{"formula": "second intermediate in the aqueous cleavage of the Si-O bond of Si(OH)3-OSiF3 (a cluster model of SiO2) by water (helped by H3PO4)", "case": "3 further explicit waters, etchant at 1 mol/L, associative path; at this point: adduct", "xc": "B3LYP-D4/C-PCM", "distance between the central Si and the leaving O [angstrom]": 1.787}
{"formula": "amorphous gallium zinc oxide (Ga:Zn = 5:1 in atomic ratio) with interstitial oxygen", "case": "at a site where it rests at charge 0 as a peroxide ion, with O bonded to Ga at 1.90 Å, Ga at 2.23 Å, Zn at 2.36 Å, and O bonded to Ga at 1.96 Å, Ga at 2.08 Å", "xc": "HSE06", "remark": "a learned potential made the glass; not checked against measurements, and a related check on crystals missed; a single hole may be bound too weakly; one site in one model", "effective two-electron correlation energy (U_eff) [eV]": -0.72}
{"formula": "Pbcn HfO2 (101) slab in vacuum (7 cation layers)", "case": "indexing cell: 4.9 × 5.7 × 5.2 Å, adsorbates: none", "xc": "r2SCAN+rVV10", "remark": "not checked against measurements; the k-mesh can miss a band edge", "ionization potential (IP) at the face with the higher vacuum level [eV]": 6.73, "ionization energy (IE) on the side with the lower vacuum energy [eV]": 6.42, "depth of the conduction band minimum below the higher of the two surface vacuum levels [eV]": 2.38, "χ (surface with lower E_vac) [eV]": 2.07, "calculated energy band gap (counting any surface states) [eV]": 4.34}
{"formula": "C_3≡Si• defect near the interface of SiO2 on the polar faces of 4H-SiC", "case": "in the 4H-SiC, 0.8 Å away from interface 1 with SiO2, Si face (0001)", "xc": "HISS", "remark": "one site in one model; the same calculation in HSE06 failed its lab check", "ε(+1/0) − E_VBM, 4H-SiC [eV]": 1.99, "ε(0/-1) − E_VBM, 4H-SiC [eV]": 3.54}
{"formula": "SiMe3Cl adsorbed on amorphous SiO2 with 4.1 OH per nm²", "case": "associative (non-dissociative) adsorption at 0.69 nm⁻²", "xc": "r2SCAN+rVV10", "remark": "one small patch, and a learned potential made the glass; the surface is metastable, as it has a lower form", "adsorbate charge state from Bader charge analysis (net charge, electron gain negative) [e]": 0.06, "VL shift upon adsorption [eV]": -0.02}
{"formula": "adlayer of atomic N on Al-terminated γ-TiAl(110)", "case": "slab area 1.37 × 10⁻¹⁴ cm² per cell", "xc": "r2SCAN+rVV10//rev-vdW-DF2", "remark": "not checked against measurements; the surface itself rearranges; may be far too high, as forms that rebuild the surface were set aside; the slab's lower magnetic state isn't used", "average formation energy per adsorbate at a coverage of 14.6 nm⁻², relative to gas-phase N2 [eV]": -1.91}
{"formula": "Pd–Te pair (neutral atoms, isolated)", "case": "lowest state found, head-on (180° c.m. scattering), c.m. energies", "xc": "scalar-relativistic PBE0", "remark": "not checked against measurements", "closest-approach distance at 1000 eV [angstrom]": 0.718, "closest-approach distance at 3000 eV [angstrom]": 0.519}
{"formula": "CCCCC* → CCC* + C2* on Si-terminated NiSi2(111)", "xc": "rev-vdW-DF2", "remark": "this method missed its lab check; the surface itself rearranges", "activation energy from the adsorbed reactant [eV]": 1.07}
{"formula": "gas-phase dissociative electron attachment e⁻ + SnCl3(OPh) → SnCl2(OPh) + Cl⁻", "xc": "ωB97M-V//ωB97X-D3(BJ)", "remark": "not checked against measurements", "thermochemical threshold E_th(0 K) [eV]": -0.27}
{"formula": "amorphous In-Ga-Zn-O (In:Ga:Zn = 1:3:2)", "case": "In atom (bonded to 5 O at 2.06 to 2.22 Å), pristine, quenched model 7", "xc": "r2SCAN with semicore states", "remark": "such values missed their lab check, which had only other elements; a learned potential made the glass", "¹¹⁵In NMR quadrupolar coupling parameter C_Q [MHz]": -103}
{"formula": "interstitial S at the asymmetric 52.2° grain boundary (3 -4 0)/(2 -11 10) (Σ75) in fcc Cu", "case": "site ranked 33 of 62 from the most stable by a learned potential, 1.04 solute atoms per nm²", "xc": "r²SCAN", "remark": "the solute changed the boundary's structure", "closest S-Cu approach [angstrom]": 2.37, "net Bader charge of the S solute atom [e]": -0.76, "Voronoi volume of the sulfur solute atom [Å³]": 13.3}
{"formula": "surface reaction Mo(NH3)Cl4(ads) → MoCl4(ads) + NH3(ads) on Mo/N-terminated β-Mo2N(001)", "xc": "optB88-vdW//rev-vdW-DF2", "remark": "the same calculation in rev-vdW-DF2 missed its lab check; only an estimate, as no saddle converged", "activation energy from the adsorbed reactant [eV]": 1.14}
{"formula": "gaseous GaF2(OCH3)", "xc": "RPBE//r2SCAN+rVV10", "remark": "only r2SCAN+rVV10 has a lab check's verdict", "energy of dimerization per dimer, negative for a bound dimer [eV]": -1.67}
{"formula": "gas-phase dissociative electron attachment e⁻ + GeH2(PMe3) → GeH2⁻ + PMe3", "xc": "CCSD(T)//ωB97X-D3(BJ)", "remark": "not checked against measurements", "thermochemical threshold E_th(0 K) [eV]": 0.37}
{"formula": "gaseous SiH(NHtBu)", "case": "name: (tert-butylamido)hydridosilicon", "xc": "ωB97M-V//ωB97X-D3(BJ)", "change in cation energy upon geometry optimization from the neutral structure [eV]": -0.39}
{"formula": "BiIn2", "sg": "P63/mmc, hexagonal", "case": "after r2SCAN structural relaxation", "xc": "r2SCAN + Boltzmann transport with a constant mean free path", "remark": "this method missed its lab check; without dispersion, so weakly bound layers or chains may lie too far apart; a component's sign depends on the scattering that is assumed", "ordinary R_H at 295 K (H ∥ a, low-field limit, negative if electron-like) [×10⁻¹⁰ m³/C]": -5.01, "low-field ordinary Hall coefficient R_H at 295 K for B ∥ c [×10⁻¹⁰ m³/C]": -2.34, "ordinary Hall effect (OHE) coefficient averaged over orientations at 295 K (weak field, negative for electrons) [×10⁻¹⁰ m³/C]": -4.12}
{"formula": "reaction 15/4 Cu(s) + SiH4(g) → 1/4 Cu15Si4(s) + 2 H2(g)", "xc": "optB88-vdW//rev-vdW-DF2", "remark": "not checked against measurements", "electronic reaction energy ΔE_r [eV]": -0.25, "free energy change of the reaction at 200 °C, 1 bar of each gas [eV]": -0.84, "free energy change of the reaction at 300 °C, 1 bar of each gas [eV]": -0.95, "free energy change of the reaction at 400 °C, 1 bar of each gas [eV]": -1.07}
{"formula": "Mo(CO)4/Mo(110)", "xc": "RPBE//rev-vdW-DF2", "remark": "the same calculation in rev-vdW-DF2 missed its lab check", "reaction energy to form it from solid molybdenum and gaseous CH4, H2O and H2 [eV]": 5.83}
{"formula": "the gas-phase reaction SiEt2 → SiEt + Et", "xc": "CCSD(T)//PBE0-D3(BJ)", "BDE_298 [kJ/mol]": 291.4}
{"formula": "an antiparallel bilayer of PtS2 on HfS2 sliding from AbC AcB to AbC BaC stacking", "case": "sites lettered from the bottom, anions in capitals, strained to a common lattice", "xc": "HSE06-D3(BJ) on r2SCAN+rVV10 geometries", "remark": "not checked against measurements", "change in the electrostatic potential discontinuity, top-side minus bottom-side vacuum [mV]": -101.5, "2D switchable OOP polarization (half the absolute change in dipole moment per area) [pC/m]": 0.449}
{"formula": "an O vacancy in amorphous In-Zn oxide (In:Zn = 1:3)", "case": "mean over samples", "xc": "HSE06", "remark": "a learned potential made the glass; not checked against measurements; the RPA puts such levels lower in energy; some of its traps are shallow in r2SCAN, and may ionise in a larger cell", "E_CBM − ε(+2/0), each charge state in its own ground-state site [eV]": -0.35}
{"formula": "the reaction SiF2N(CH3)2* → SiFN(CH3)2* + F* on Ni/Si-terminated NiSi(111)", "xc": "harmonic transition-state theory on optB88-vdW//rev-vdW-DF2", "remark": "the same calculation in rev-vdW-DF2 missed its lab check on barriers; the surface itself rearranges; no saddle, as the path falls straight to the products", "log10 of the reverse rate constant in s⁻¹ at 300 °C, per site at unit coverages": 5.8}
{"formula": "loss of CO from Mo(CO)2(PH3) to give Mo(CO)(PH3) in the gas phase", "xc": "r2SCAN-D4//ωB97X-D3(BJ)", "remark": "not checked against measurements; a ground state's spin is unsure", "bond dissociation energy at 0 K [eV]": 2.79}
{"formula": "cyclo[CCCH2CHCHCCH2CH] adsorbed on Rh(211)", "xc": "rev-vdW-DF2", "remark": "this method missed its lab check", "energy of formation from CH4(g) and H2(g) [eV]": 7.67}